DFT results

## L12 TiPd<sub>3</sub>, niobium-for-titanium substitution (Nb<sub>Ti</sub>), 1-in-8 replacement
DFT (PBEsol) results
remark: doubtful
electronic density of states near the Fermi level (within about 0.4 eV): 1.048 states/eV per atom

## Sc<sub>3</sub>ZnAl<sub>3</sub>Ge<sub>2</sub> (No. 157), gallium-for-germanium substitution (Ga<sub>Ge</sub>), 1-in-6 replacement
HSE12s results
electronic density of states near the Fermi level (within about 0.4 eV): 0.378 states/eV per atom

## CuFeSe2 (P-42m)
DFT (PBEsol) results
electronic density of states near the Fermi level (within about 0.4 eV): 0.413 states/eV per atom
maximum spin magnetic moment on a single atom: 2.859 Bohr magnetons

## ScCoPt2 (P4/mmm)
DFT (PBEsol) results
electronic density of states near the Fermi level (within about 0.4 eV): 0.900 states/eV per atom
spin polarization ratio near the Fermi energy: -60.11 %
Voigt–Reuss–Hill shear modulus: 101.1 GPa
modulus of elasticity (Hill average): 260.2 GPa
maximum spin magnetic moment on a single atom: 1.500 Bohr magnetons
polycrystalline Poisson's ratio ν (Hill average): 0.287

## Au<sub>2</sub>Cu<sub>13</sub> (No. 2), cadmium-for-gold substitution (Cd<sub>Au</sub>), 1-in-4 replacement
HSE06 hybrid DFT results
electronic density of states near the Fermi level (within about 0.4 eV): 0.236 states/eV per atom

## Rh<sub>2</sub>WO<sub>6</sub> (No. 136), chromium-for-tungsten substitution (Cr<sub>W</sub>), 1-in-4 replacement
HSEsol results
electronic density of states near the Fermi level (within about 0.4 eV): 0.034 states/eV per atom
net spin magnetization integrated over the cell: 0.000 Bohr magnetons
maximum spin magnetic moment on a single atom: 2.045 Bohr magnetons

## Ca3Cu8Ga3 (P-1), Y substituting for Ca (15-fold site), 1 in 6
r²SCAN+SOC results
electronic density of states near the Fermi level (within about 0.4 eV): 0.412 states/eV per atom

## Zn<sub>2</sub>SnAs<sub>3</sub> (No. 9), neutral vacancy on the zinc sublattice (V<sub>Zn</sub>) (site 1 of 2), supercell of 36 atoms
DFT (PBEsol) results
electronic density of states near the Fermi level (within about 0.4 eV): 0.267 states/eV per atom

## Ta<sub>3</sub>WMo<sub>8</sub> (No. 1)
r2SCAN meta-GGA results
electronic density of states near the Fermi level (within about 0.4 eV): 0.461 states/eV per atom

## Ti2NbSn (P4/mmm), Ta substituting for Ti, 1 in 16
r²SCAN+SOC results
electronic density of states near the Fermi level (within about 0.4 eV): 0.786 states/eV per atom

## MoSi2-type Au<sub>2</sub>Al (No. 139), cadmium-for-aluminum substitution (Cd<sub>Al</sub>), 1-in-16 replacement
DFT-LDA results
electronic density of states near the Fermi level (within about 0.4 eV): 0.262 states/eV per atom

## Ba<sub>2</sub>CaPt<sub>7</sub>B<sub>2</sub> (No. 12), neutral vacancy on the platinum sublattice (V<sub>Pt</sub>) (12-fold site), supercell of 36 atoms
r²SCAN+SOC results
electronic density of states near the Fermi level (within about 0.4 eV): 0.263 states/eV per atom